DFT results

A surface Hf atom (bonded to 7 O, and to F of the adsorbate; 4.4 Å below the adsorbate-free surface's top heavy atom; one of 2 alike) beside reacted ClF3 (split into ClF (with no bond to the surface) and 2 × F (on Hf)) on am-HfO2 with a surface OH concentration of 6.7 per nm² (coverage 0.84 per nm²) was studied in PBEsol ΔSCF on r2SCAN+rVV10 geometries (remark: its lab check passed, but had no case like this; one small patch, and a learned potential made the glass; its calibration, in a metal, may not carry over; other products may be lower; less sure for a transition metal in a compound), where its Hf 4f7/2 core-electron binding energy (CEBE) from the adsorbate-free substrate's vacuum level on a scale anchored to one measured line equals 20.25 eV.